Compound	Symmetry	Functional	Optical dielectric constant calculated with r2SCAN	expt.
Sr4Li4Sb3As	Pm	r2SCAN meta-GGA	8.34	-
CaO	-	r2SCAN meta-GGA	3.52	electronic permittivity = 3.28 (square of refractive index)
Cu2SrO4	I41/a	r2SCAN meta-GGA	7.88	-
SnIn2CaN4	Pmn21	r2SCAN meta-GGA	6.61	-
Ga2BeSi2O8	I41/acd	r2SCAN meta-GGA	3.27	-
InGaF6	R-3	r2SCAN meta-GGA	2.29	-
Sc8La8SbAsSe20Br2	P1	r2SCAN meta-GGA	8.54	-
Sn2Li2Te3	P-3m1	r2SCAN meta-GGA	15.07	-
PbTi3O7	P21/m	r2SCAN meta-GGA	5.94	-
HfInCuS4	Imma	r2SCAN meta-GGA	9.49	-
ZrSiO4	I41/amd	r2SCAN meta-GGA	3.87	electronic permittivity = 3.84 (zircon, above 10^12 Hz)
CuPSe2	P21/c	r2SCAN meta-GGA	9.65	-
pyrochlore Lu2Ge2O7	Fd-3m	r2SCAN meta-GGA	4.10	-
CdGeP2 chalcopyrite	-	r2SCAN meta-GGA	10.80	electronic permittivity = 9.85 (chalcopyrite)
ThZn2Rb2SeS4	Cmcm	r2SCAN meta-GGA	4.40	-
Mo9S26	Cm	r2SCAN meta-GGA	7.77	-
2H-WS2	P63/mmc	r2SCAN meta-GGA	10.57	WS2 (3R, R3m): electronic permittivity = 6.8 (along c, from reflectance at 0.83 um, at liquid-nitrogen temperature)
ZrRaS3	Pnma	r2SCAN meta-GGA	8.39	-
Li2CaO2	P63/mmc	r2SCAN meta-GGA	3.17	-
TiZrBa2O6	Fm-3m	r2SCAN meta-GGA	5.12	-
Si7C7H9	Cm	r2SCAN meta-GGA	3.74	-
Al3InN4	Pmn21	r2SCAN meta-GGA	4.81	-
InBiSe3	R3m	r2SCAN meta-GGA	11.98	-
SrAs2O6	P-31m	r2SCAN meta-GGA	3.26	-
LiMgGaO3	Cmc21	r2SCAN meta-GGA	3.04	-
InGeAsO6	P312	r2SCAN meta-GGA	3.92	-
ThMgN2	Imma	r2SCAN meta-GGA	6.81	-
Al9Mg7Sr2BaCsN16	P1	r2SCAN meta-GGA	4.93	-
BeMgC	P4/nmm	r2SCAN meta-GGA	7.86	-
chalcopyrite-type ZnGeP2	-	r2SCAN meta-GGA	10.56	electronic permittivity = 10.07 (chalcopyrite)
Co2Ti2GeTe	P-4m2	r2SCAN meta-GGA	18.70	-
Al2CuPN4	Pmn21	r2SCAN meta-GGA	4.94	-